r2SCAN+U+rVV10 gives the thallium manganese chloride TlMn2Cl6 (P-31m, trigonal) a mass density of 3.79 g cm⁻³ and an energy relative to competing phases of 39 meV/atom.